Simulation summary

Within MACE-MPA-0 (machine-learned potential), Fe2 Mn1 Ni2 Pd1 (No. 99) is found to have a stiffness matrix element C44 of 103.6 GPa, a ν_VRH of 0.309, a longitudinal acoustic velocity (polycrystalline average) of 5.065 km/s, a polycrystalline shear wave velocity of 2.664 km/s and a Debye temperature ΘD from the average sound velocity of 380.3 K.
Within MACE-MPA-0 (machine-learned potential), NbW5Mo4 (P4/mmm) is found to have a stiffness matrix element C44 of 110.2 GPa, a ν_VRH of 0.328, a longitudinal acoustic velocity (polycrystalline average) of 5.925 km/s, a polycrystalline shear wave velocity of 3.001 km/s and a Debye temperature ΘD from the average sound velocity of 396.9 K.
Within MACE-MPA-0 (machine-learned potential), ZrPt7Si2 (I4/mmm) is found to have a stiffness matrix element C44 of 69.27 GPa, a ν_VRH of 0.347, a longitudinal acoustic velocity (polycrystalline average) of 4.461 km/s, a polycrystalline shear wave velocity of 2.159 km/s and a Debye temperature ΘD from the average sound velocity of 286.7 K.
Within PET-OMat-S (machine-learned potential), FeCo7Pd4 (P3m1) is found to have a stiffness matrix element C44 of 48.84 GPa and a ν_VRH of 0.338.
Within MACE-MPA-0 (machine-learned potential), Ba2MgSn6 (P-3m1) is found to have a stiffness matrix element C44 of 14.99 GPa, a ν_VRH of 0.304, a longitudinal acoustic velocity (polycrystalline average) of 3.091 km/s, a polycrystalline shear wave velocity of 1.641 km/s and a Debye temperature ΘD from the average sound velocity of 174.4 K.
N5 Sc4 Y1 (No. 87) was studied in DFT-PBEsol, where its stiffness matrix element C44 equals 153.3 GPa, its ν_VRH equals 0.197, its longitudinal acoustic velocity (polycrystalline average) equals 9.209 km/s, its polycrystalline shear wave velocity equals 5.658 km/s and its Debye temperature ΘD from the average sound velocity equals 815.7 K.
Within SevenNet-0 (machine-learned potential), Cs1 La1 Te2 (No. 166) is found to have a stiffness matrix element C44 of 8.15 GPa, a ν_VRH of 0.309, a longitudinal acoustic velocity (polycrystalline average) of 2.522 km/s, a polycrystalline shear wave velocity of 1.327 km/s and a Debye temperature ΘD from the average sound velocity of 125.0 K.
Cd1 Sb2 Sn1 (No. 122) was studied in DFT-PBEsol, where its stiffness matrix element C44 equals 24.47 GPa, its ν_VRH equals 0.312, its longitudinal acoustic velocity (polycrystalline average) equals 3.429 km/s, its polycrystalline shear wave velocity equals 1.791 km/s and its Debye temperature ΘD from the average sound velocity equals 183.7 K.
O4 Os1 Rb2 (No. 121) was studied in DFT (r2SCAN), where its stiffness matrix element C44 equals 1.86 GPa, its ν_VRH equals 0.408, its longitudinal acoustic velocity (polycrystalline average) equals 2.248 km/s, its polycrystalline shear wave velocity equals 0.887 km/s and its Debye temperature ΘD from the average sound velocity equals 102.6 K.
Y2CoZn (Fm-3m) was studied in DFT-PBEsol, where its stiffness matrix element C44 equals 34.35 GPa, its ν_VRH equals 0.318, its longitudinal acoustic velocity (polycrystalline average) equals 4.515 km/s, its polycrystalline shear wave velocity equals 2.331 km/s and its Debye temperature ΘD from the average sound velocity equals 288.1 K.
Hf2VGe2 (P4/mbm) was studied in PET-OMat-S (machine-learned potential), where its stiffness matrix element C44 equals 111.4 GPa, its highest Γ-point phonon frequency of the simulation cell equals 273.4 1/cm, its ν_VRH equals 0.253, its longitudinal acoustic velocity (polycrystalline average) equals 4.968 km/s, its polycrystalline shear wave velocity equals 2.857 km/s and its Debye temperature ΘD from the average sound velocity equals 364.3 K.
Within PET-OMat-S (machine-learned potential), Cu4 La1 Sc1 (No. 191) is found to have a stiffness matrix element C44 of 10.57 GPa, a ν_VRH of 0.397, a longitudinal acoustic velocity (polycrystalline average) of 3.872 km/s, a polycrystalline shear wave velocity of 1.601 km/s and a Debye temperature ΘD from the average sound velocity of 204.9 K.
Within DFT-PBEsol, LiCu2TaS4 (P-42m) is found to have a stiffness matrix element C44 of 5.51 GPa, a highest Γ-point phonon frequency of the simulation cell of 432.1 1/cm, a ν_VRH of 0.266, a longitudinal acoustic velocity (polycrystalline average) of 3.351 km/s, a polycrystalline shear wave velocity of 1.891 km/s and a Debye temperature ΘD from the average sound velocity of 222.8 K.
Within EAM (force field), Ag3 Cu1 (No. 166) is found to have a stiffness matrix element C44 of 30.68 GPa, a ν_VRH of 0.358, a longitudinal acoustic velocity (polycrystalline average) of 4.048 km/s, a polycrystalline shear wave velocity of 1.901 km/s and a Debye temperature ΘD from the average sound velocity of 253.7 K.
strontium trisulfide (SrS3) (No. 113) was studied in PET-MAD-S 1.6 (machine-learned potential), where its stiffness matrix element C44 equals 20.74 GPa, its ν_VRH equals 0.273, its longitudinal acoustic velocity (polycrystalline average) equals 4.669 km/s, its polycrystalline shear wave velocity equals 2.610 km/s and its Debye temperature ΘD from the average sound velocity equals 306.1 K.
Within MACE-MPA-0 (machine-learned potential), Al3 Ru4 W1 (No. 139) is found to have a stiffness matrix element C44 of 125.9 GPa, a ν_VRH of 0.282, a longitudinal acoustic velocity (polycrystalline average) of 6.713 km/s, a polycrystalline shear wave velocity of 3.700 km/s and a Debye temperature ΘD from the average sound velocity of 509.4 K.
Cl4 Na1 Tl1 (No. 88) was studied in DFT-PBEsol, where its stiffness matrix element C44 equals 2.83 GPa, its highest Γ-point phonon frequency of the simulation cell equals 278.0 1/cm, its ν_VRH equals 0.377, its longitudinal acoustic velocity (polycrystalline average) equals 2.516 km/s, its polycrystalline shear wave velocity equals 1.119 km/s and its Debye temperature ΘD from the average sound velocity equals 126.7 K.
Within PET-OMat-S (machine-learned potential), Ru5Rh3Pt2 (P3m1) is found to have a stiffness matrix element C44 of 70.30 GPa and a ν_VRH of 0.327.
Co3 Mo1 Ni4 (No. 139) was studied in SevenNet-l3i5 (machine-learned potential), where its stiffness matrix element C44 equals 124.5 GPa, its ν_VRH equals 0.333, its longitudinal acoustic velocity (polycrystalline average) equals 6.312 km/s, its polycrystalline shear wave velocity equals 3.161 km/s and its Debye temperature ΘD from the average sound velocity equals 470.1 K.
aluminum orthovanadate (AlVO4) (No. 216) was studied in DFT-PBEsol, where its stiffness matrix element C44 equals 31.69 GPa and its ν_VRH equals 0.393.
Y2NiN2 (I4/mmm) was studied in MACE-MPA-0 (machine-learned potential), where its stiffness matrix element C44 equals 57.39 GPa, its ν_VRH equals 0.267, its longitudinal acoustic velocity (polycrystalline average) equals 6.458 km/s, its polycrystalline shear wave velocity equals 3.642 km/s and its Debye temperature ΘD from the average sound velocity equals 496.0 K.
TiCuGeSi (P4/nmm) was studied in PET-OMat-S (machine-learned potential), where its stiffness matrix element C44 equals 90.78 GPa, its ν_VRH equals 0.251, its longitudinal acoustic velocity (polycrystalline average) equals 6.009 km/s, its polycrystalline shear wave velocity equals 3.466 km/s and its Debye temperature ΘD from the average sound velocity equals 471.0 K.
Within PET-MAD-S 1.6 (machine-learned potential), Ag1 Hg2 In1 Se4 (No. 121) is found to have a stiffness matrix element C44 of 15.44 GPa, a highest Γ-point phonon frequency of the simulation cell of 196.6 1/cm, a ν_VRH of 0.396, a longitudinal acoustic velocity (polycrystalline average) of 3.011 km/s, a polycrystalline shear wave velocity of 1.251 km/s and a Debye temperature ΘD from the average sound velocity of 137.4 K.
Pd1 Si1 Zr1 (No. 189) was studied in PET-OMat-S (machine-learned potential), where its stiffness matrix element C44 equals 97.02 GPa, its ν_VRH equals 0.299, its longitudinal acoustic velocity (polycrystalline average) equals 5.702 km/s, its polycrystalline shear wave velocity equals 3.054 km/s and its Debye temperature ΘD from the average sound velocity equals 397.6 K.